Calculated properties

## CoPaTe2 (space group P1, triclinic)
r2SCAN+rVV10 shifted to the HSE06 gap results
long-wavelength index of refraction: 3.83
electronic dielectric constant: 14.7
index of refraction at 589 nm: 4.40
double refraction at long wavelengths: 0.518
birefringence Δn at 589 nm: 0.784
direct optical absorption onset E_onset at 1 μm⁻¹: 1.22 eV